Computed values

1. chalcopyrite CdSiAs2, external pressure of 1 GPa: HSE calculated VBM–CBM gap 1.6 eV; vs expt.: CdSiAs2 (chalcopyrite, I-42d) at ambient pressure: band gap 1.55 eV
2. USi3 [Pm-3m]: rVV10 B0 123 GPa